Simulation summary

Compound & Symmetry & System & Method & Remark & Result \\
\hline
clean (100) surface of TiN & - & bis(ethylcyclopentadienyl)ruthenium adsorbed on a full inhibitor layer of thiophene (bound by thiophene → C4H3S* + ½ H2; 3.9 per nm²), less one molecule per cell,, cell footprint 1.78 nm² & transition-state theory on optB88-vdW//r2SCAN+rVV10 & not checked against measurements; with estimated vibrations & activation energy for molecular desorption from the Arrhenius equation at 250 °C 1.23 eV; lg(k$_{des}$/s⁻¹), molecular desorption, T = 150 °C 3.6; lg(k$_{des}$/s⁻¹), molecular desorption, T = 250 °C 6.4; lg(k$_{des}$/s⁻¹), molecular desorption, T = 350 °C 8.3 \\
YPtGe & Pnma & r2SCAN-optimized geometry with lattice parameters b < a < c & r2SCAN + Boltzmann transport with a constant relaxation time & this method missed its lab check on Hall coefficients for a constant mean free path; a component's sign depends on the scattering that is assumed; so anisotropic that a polycrystal's value can lie far from the mean & ordinary Hall effect (OHE) coefficient in a weak a-axis magnetic field at 295 K (negative for electrons) 7.75 ×10⁻¹⁰ m³/C; ordinary R$_H$ (B ∥ b, B → 0, 295 K) 1.20 ×10⁻¹⁰ m³/C; initial slope dρ_H/dB of the ordinary Hall resistivity at 295 K for B ∥ c (negative if electron-like) 4.04 ×10⁻¹⁰ m³/C; direction-averaged ordinary low-field Hall coefficient R$_H$ at 295 K (negative for electrons) 4.33 ×10⁻¹⁰ m³/C \\
α-aluminum(III) oxide & R$\bar{3}$c & v$_{Al}$, charge +1, spin 1, about C1 symmetry, nucleus: Al with 6 O at 1.84 to 2.01 Å, 1.87 Å from the atom with the most spin, mean of 2 alike & PBEsol on HSE06 geometries & the state is in doubt & e²qQ/h of ²⁷Al -1.88 MHz; ∫(ρ↑ − ρ↓) dV over the atom's Voronoi cell -0.003 electrons \\
intermediate in the gas-phase formation of MoH(O)$_2$Br and BH$_2$Br from MoO$_2$Br$_2$ and BH$_3$ via ligand exchange & - & S = 0, new bonds formed and old bonds not yet broken & r2SCAN-D4//ωB97X-D3(BJ) & not checked against measurements & enthalpy at 298 K with respect to the infinitely separated reactants -53.5 kJ/mol \\
gas-phase reaction cyclo[C(CH3)(SiH3)CHCHCHCH] → cyclo[C(CH2)CHCHCHCH] + SiH4 & - & - & transition-state theory on PBE0-D3(BJ) with Lindemann falloff & the same calculation in ωB97M-V missed its lab check on main-group rates & log10 of the rate coefficient in s⁻¹ at 300 °C with N$_2$ as bath gas at 100 Pa -12.6 \\
Cu(cyclo[CH2CH2CHCHCH2CHCHCH])(hfac) adsorbed on Al-terminated θ-CuAl2(001) & - & hfac: hexafluoroacetylacetonate & optB88-vdW//rev-vdW-DF2 & the same calculation in rev-vdW-DF2 missed its lab check; a pose with a barely broken bond is lower; some starts fell apart, so it may be short-lived & formation energy relative to Cu(s), CH$_4$(g), H$_2$O(g), HF(g) and H$_2$(g) 14.15 eV \\
dissociation of adsorbed cyclo[CH$_2$CH$_2$CH$_2$CH$_2$CH$_2$CH$_2$CHCH] into cyclo[CH$_2$CH$_2$CH$_2$CHCH$_2$CH$_2$CHCH]* and H* on Ru(0001) & - & - & harmonic transition-state theory on rev-vdW-DF2 & this method missed its lab check on barriers & base-10 logarithm of the forward reaction rate constant in s⁻¹ at 200 °C 6.2; base-10 logarithm of the forward reaction rate constant in s⁻¹ at 300 °C 7.2; base-10 logarithm of the forward reaction rate constant in s⁻¹ at 400 °C 8.0; 300 °C reverse rate constant per site at unit coverages, log10(k/s⁻¹) 5.7; log10 of the probability of reaction per surface impingement from the gas at 300 °C 0.0 \\
densified non-crystalline SiO$_2$ & - & one CH4 molecule, at one cell's limiting aperture, a ring window of 9 Si and 9 O atoms, centered 2.17 Å from the closest atom of the undeformed glass, nearest contact H–O 2.05 Å & rev-vdW-DF2 on r2SCAN+rVV10 geometries & not checked against measurements; the glass is a bond-switching model & permeation barrier (highest point on the lowest-barrier path through the glass, relative to the free gas) 2.69 eV; diffusion energy barrier ΔE$_{diff}$ (top of the easiest pathway through the glass, with the lowest-energy site as zero) 2.46 eV \\
3C-SiC & F-43m & Li on C's site, charge +3, Li relaxed off the site, like an interstitial beside a vacancy, no free-carrier scattering & r2SCAN + T-matrix and Boltzmann transport & this method missed its lab check on dopants that give free carriers; the defect's scattering is probably a little low; may not be converged in the phonon mesh & defect density threshold for 10% suppression of κ$_{ph}$ at room temperature 3.1e+18 per cm³; defect density threshold for 50% suppression of κ$_{ph}$ at room temperature 6.2e+19 per cm³ \\
gaseous ZrF2(OH)2⁻ & - & doublet, anion of: difluorodihydroxozirconium & ωB97X-D3(BJ) & the ion is at best metastable & Hirshfeld atomic charge of Zr 0.41 e; Hirshfeld net atomic charge on each fluorine -0.37 e; charge on each hydroxyl ligand (Hirshfeld) -0.33 e; net Hirshfeld spin population at the Zr site 0.89; Hirshfeld spin population per F atom 0.03; sum of the O and H Hirshfeld spin populations in each hydroxo ligand 0.03 \\
bare RuAl (110) substrate & - & Cl atom (bonded to P; one of 2 alike) of intact adsorbed PCl3, adsorbed at an areal density of 1.00/nm² & PBEsol ΔSCF on r2SCAN+rVV10 geometries & its lab check passed, but had no case like this; at best metastable, as a reacted form is lower & Cl 2p3/2 BE (vs. E$_F$, one-point calibration to experiment) 198.91 eV \\
indium gallium zinc oxide & P2/m & Os$_{Ga}$, Ga and Zn ordered in rows, charge +3, spin 1, about Cs symmetry, nucleus: Os with 5 O at 1.76 to 2.06 Å, part of the defect and with the most spin & PBEsol on HSE06 geometries & - & ∫(ρ↑ − ρ↓) dV over the atom's Voronoi cell 1.082 electrons \\
Mo(N(CH3)2)4 adsorbed on Mo(110) precovered with 14.3 Si per nm² & - & 1.75 nm² of surface per periodic cell & rev-vdW-DF2 & this method missed its lab check on clean surfaces; includes a transfer of charge that depends on the cell, and is probably overstated & binding energy to the surface (negative if bound) -1.37 eV \\
zinc-blende gallium monophosphide & F$\bar{4}$3m & (v$_{P}$ + H$_{i}$) complex, most stable configuration of each charge state & DD-r2SCAN & not checked against measurements & relaxation volume for q = -1, E$_F$ at the VBM -10.7 Å^3; relaxation volume (charge state -1, electron reservoir at the CBM) -7.9 Å^3; lower bound over defect orientations of the formation energy change per unit tensile biaxial strain in the (001) plane, charge -1, Fermi level at VBM 13 meV/%; maximum dE_f/dε over defect orientations for biaxial tensile strain in the (001) plane, q = -1, E$_F$ at the VBM 182 meV/%; rate of change of the formation energy with uniaxial-stress tensile strain along [110], q = -1, Fermi energy at the valence band edge, lowest value over orientations -15 meV/%; max ∂E$_{form}$/∂ε for [110] uniaxial stress, tension positive, maximum taken over orientations, charge state q = -1, ε$_F$ = VBM 165 meV/% \\
bare W(110) & - & HfCl4 adsorbed on a full inhibitor layer of butylphosphonic acid (bound by BuPO3H2 → PC4H10O3* + ½ H2; 5.4 per nm²), less one molecule per cell,, 1.48 nm² cell, gas at 10 Pa & transition-state theory on optB88-vdW//r2SCAN+rVV10 & not checked against measurements; the adsorbed precursor has a lower state, perhaps behind a barrier; the reference layer relaxed to a lower form; with estimated vibrations & log₁₀ of the equilibrium fractional surface coverage of the undissociated molecule at 250 °C, reactions excluded -7.2 \\
amorphous In-Ga-Zn-O (In:Ga:Zn = 1:3:2) & - & O atom (neighbours Ga at 1.87 Å (which has 4 O), Zn at 1.90 Å (4 O), Zn at 1.96 Å (4 O), Zn at 1.98 Å (4 O)), quenched, defect-free, sample ID 1, 1 eV broadening applied, energy calibrant: measured ZnO peak & r2SCAN with a full core hole & not checked against measurements; a learned potential made the glass & cross section at the 1st of 3 maxima in the O K-edge NEXAFS spectrum 1.20 Mb; O K-edge XANES peak height (absolute cross section, 2nd of 3 peaks) 0.69 Mb; O K-edge NEXAFS cross section at the 3rd of 3 maxima 0.54 Mb \\
KRh$_2$P$_2$ & I4/mmm & cell and coordinates from the r²SCAN meta-GGA & HSE06 + Boltzmann transport with a constant relaxation time & the same calculation in r2SCAN missed its lab check on Hall coefficients for a constant mean free path; a component's sign depends on the scattering that is assumed; so anisotropic that a polycrystal's value can lie far from the mean & ordinary Hall effect (OHE) coefficient in a weak a-axis magnetic field at 295 K (negative for electrons) 1.47 ×10⁻¹⁰ m³/C; initial slope dρ_H/dB of the ordinary Hall resistivity at 295 K for B ∥ c (negative if electron-like) -5.77 ×10⁻¹⁰ m³/C; direction-averaged ordinary low-field Hall coefficient R$_H$ at 295 K (negative for electrons) -0.946 ×10⁻¹⁰ m³/C \\
β-Si3N4 & P63/m & Pt on Si's site, charge -1, spin 1/2, about C1 symmetry, nucleus: N with 2 Si at 1.66 Å and 1 Pt at 2.12 Å, 2.12 Å from the atom with the most spin & r2SCAN on HSE06 geometries & in a test radical the isotropic part was over 25% off the all-electron value & isotropic part of the nitrogen-14 hyperfine tensor 51.0 MHz; nitrogen-14 anisotropic hyperfine parameter (A∥ − a)/2 10.6 MHz \\
pair of neutral V and Pd atoms in vacuum & - & ΔE = E$_{pair}$ − ΣE_atom, lowest electronic state identified & scalar-relativistic MP2 & not checked against measurements; far from CCSD(T), as second order isn't enough & interatomic potential energy U(r) at r = 1.4 Å 12.12 eV; interatomic potential energy U(r) at r = 1.5 Å 5.880 eV \\
second intermediate in the aqueous oxidation of the Ge-Si bond of Ge(SiH3)(OH)2-SiH3 (a cluster model of SiGe) by HOCl & - & 3 further explicit waters, etchant at 1 mol/L, multistep oxidation; at this point: with the bond whole & ωB97M-V/SMD//B3LYP-D4 & - & Wiberg bond index (WBI) for the Ge-Si bond to the departing group 0.45; intrinsic atomic orbital (IAO) charge on the Ge center 0.56 e; IAO charge q(Si) of the leaving atom 0.82 e \\
CH$_2$NCH_ads → CHNCH_ads + H_ads on silicon-terminated tetragonal MoSi$_2$(112) & - & - & harmonic transition-state theory on optB88-vdW//rev-vdW-DF2 & the same calculation in rev-vdW-DF2 missed its lab check on barriers; the surface itself rearranges; the barrier may be too low, as DFT didn't follow the whole path & base-10 logarithm of the forward reaction rate constant in s⁻¹ at 200 °C 0.0; base-10 logarithm of the forward reaction rate constant in s⁻¹ at 300 °C 2.3; base-10 logarithm of the forward reaction rate constant in s⁻¹ at 400 °C 3.9; 300 °C reverse rate constant per site at unit coverages, log10(k/s⁻¹) 4.5 \\
(H$_2$)_i in amorphous In–Ga–Zn–O (In:Ga:Zn = 1:3:6) & - & average over void-adjacent sites, E$_F$ = E$_C$, referenced to gas-phase H$_2$ & r²SCAN & a learned potential made the glass; not checked against measurements & formation energy of molecular H$_2$ (q = 0) 0.04 eV \\
zircon-type hafnium(IV) silicate & - & (v$_{O}$ + H$_{i}$) complex, charge -1, C1 symmetry, local vibrational mode: the highest of 2 & PBEsol at r2SCAN's lattice & - & harmonic wavenumber 1442 1/cm \\
pristine CoSi$_2$(111) terminated by a complete Si–Co–Si triple layer & - & surface Co atom (bonded to 7 Si, and to S of the adsorbate; 0.5 Å below the adsorbate-free surface's top heavy atom) beside reacted H2S (split into SH (on Co and Si) and H (on Co)), adsorbed at an areal density of 0.91/nm² & PBEsol ΔSCF on r2SCAN+rVV10 geometries & its lab check passed, but had no case like this; its calibration, in a metal, may not carry over; other products may be lower & Co 2p3/2 BE (vs. E$_F$, one-point calibration to experiment) 778.43 eV \\